Simulation summary

We ran rev-vdW-DF2 on the reaction Ru(Me-amd)2(CO)2* + H* → Ru(Me-amd)(CO)2* + HMe-amd* on Ru(10-11) (HMe-amd: N,N'-dimethylacetamidine, Me-amd: N,N'-dimethylacetamidinate) (remark: this method missed its lab check; the saddle is only one stage's, and another may be higher; DFT didn't follow the whole path) and found that its activation barrier from the separately adsorbed reactants is 1.76 eV.
We ran harmonic transition-state theory on RPBE//rev-vdW-DF2 on splitting of chemisorbed Al(CH₃)₂ClI into adsorbed Al(CH₃)₂Cl and an iodine adatom on Al-terminated Al₃Ti(110) and found that its log10 of the forward rate constant in s⁻¹ (200 °C) is 6.6, its log10 of the forward rate constant in s⁻¹ (300 °C) is 7.7 and its log10 of the forward rate constant in s⁻¹ (400 °C) is 8.5.